compound & symmetry & case & theory & remark & result & measured \\
\hline
tetragonal intermetallic Mg₂IrAg & P4/mmm, No. 123 & - & r2SCAN+rVV10 & - & B0 102 GPa & - \\
orthorhombic SrCuSb₂ (strontium copper antimonide) & Pnma, No. 62 & - & DFT-r2SCAN & - & crystal density 6.14 g/cc; E_compound − E_competing phases 26 meV/atom; E_coh 3.29 eV/atom; electronic DOS g(EF) 0.41 per eV per atom & - \\
Sc3Zn & Pm-3m & - & DFT-r2SCAN & - & crystal density 3.92 g/cc; E_compound − E_competing phases 123 meV/atom; E_coh 3.49 eV/atom; electronic DOS g(EF) 1.31 per eV per atom & - \\
Bi2OS2 & P4/nmm & interstitial H & the study of a defect (r2SCAN+rVV10, against HSE06's band edges) & - & formation energy of the defect with the Fermi level at mid-gap, under growth conditions that favour it 0.60 eV & - \\
cubic ordered PdIn₀.₅Al₀.₅ & Fm-3m, No. 225 & - & r2SCAN, harmonic & - & min. optical phonon freq. at Γ (DFT-r2SCAN, neg. if imag.) 109 cm⁻¹; largest vibrational wavenumber at the Brillouin-zone centre (r2SCAN, LO shift omitted) 212 cm⁻¹; r2SCAN minimum phonon frequency ω_min over cell-doubling modes (< 0 if imaginary) 32 cm⁻¹; max. imag. phonon freq. (r2SCAN, listed as negative, 0 if none) 0 cm⁻¹; highest lattice vibrational frequency from the r2SCAN meta-GGA 246 cm⁻¹; mean vibrational frequency from the r²SCAN functional 136 cm⁻¹ & - \\
cubic ordered Mg₀.₇₅Hg₀.₂₅Te & P-43m, No. 215 & - & DFT-HSE06 & - & calculated direct band gap 1.97 eV; calculated Eg^SOC 1.68 eV; crystal density 4.77 g/cc; E_compound − E_competing phases 8 meV/atom & - \\
Mg2In2S5 & P-3m1 & - & DFT-r2SCAN & - & hydrogenic donor ionization energy ED 33.9 meV; hydrogenic donor radius 20.3 Å; ε_static (point-charge screening) 10.5 & - \\
tetragonal Ga₂BiAs (gallium bismuth arsenide) & I-42d, No. 122 & (1 0 2) surface plane & r2SCAN+rVV10 & - & surface formation energy 0.65 J/m^2 & - \\
LiAgIn2S4 & I-4 & (101) surface & r2SCAN+rVV10 & - & surface formation energy 0.61 J/m^2 & - \\
tetragonal intermetallic Mg₅Ag₃ & I4/mcm, No. 140 & - & DFT-r2SCAN & - & shear modulus of elasticity 33 GPa; E-modulus 84 GPa & - \\
tetragonal BaLa₂ZnO₅ (barium lanthanum zinc oxide) & I4/mcm, No. 140 & gap: HSE06, wavelength: 589, thickness: 500 & r2SCAN with independent particles and HSE06's gap, at 589 nm & - & refractive index at 589 nm (for photon energies below the direct gap) 2.07; Δn at 589 nm (for hν < direct Eg) 0.018 & - \\
D0a TaNi₃ (1 0 0) surface & - & slab: large & RPBE & - & DFT (RPBE) adsorption energy for O* -0.95 eV & - \\
trigonal (SeF₆)₁₁(TeF₆) & P-3, No. 147 & - & optB86b-vdW & - & volume per atom 14.0 A^3/atom & - \\
cubic thulium(II) telluride & Fm-3m, No. 225 & - & r2SCAN+rVV10 & 4f moments left out & magnetization M 0.00 μ_B/atom & - \\
alpha-platinum(IV) oxide & P6₃mc, No. 186 & - & HSE06+D3 & - & volume per atom 11.4 A^3/atom & - \\
Ho2Rh3Si5 & Ibam & - & DFT-r2SCAN & 4f levels left out & calculated Eg 0.00 eV & - \\
Ca4Ti3SnSi4O20 & P-1 & - & DFT-r2SCAN & - & shear modulus of elasticity 70 GPa; E-modulus 178 GPa & - \\
tetragonal BaCuSe₂ (barium copper selenide) & P4/nmm, No. 129 & (0 0 1) surface plane & DFT-r2SCAN & - & adsorption energy E_ads of O at the r2SCAN level 1.682 eV; r2SCAN-calculated adsorption energy E_ads for OOH 4.48 eV; difference in adsorption energy (O minus OOH) at the r2SCAN level -2.80 eV & - \\
triclinic Ag₈Zn₄Sc₃NbF₂₈ & P1, No. 1 & - & DFT-r2SCAN & - & B0 50 GPa & - \\
Cr3Si-type Nb₃Sb (2 1 1) surface & - & - & DFT-PBEsol & - & WF 3.90 eV & - \\
tetragonal CaV₄O₉ (calcium vanadium oxide) & P4/n, No. 85 & - & r2SCANh & - & magnetization M 0.00 μ_B/atom & - \\
pseudowollastonite-type strontium metasilicate & - & - & r2SCAN+rVV10 & - & E_f -3.31 eV/atom & formation enthalpy -1633.9 kJ/mol (298 K) \\
L11 NiCu (01-12) surface & R-3m, No. 166 & - & DFT-r2SCAN & on (01−12), N next to Ni, H to Cu and Ni & final-state energy for NH₃ dissociation onto adjacent sites (r2SCAN) -1.04 eV & - \\
Mg5Ag4 & P63/mcm & - & DFT-r2SCAN & - & B0 64 GPa & - \\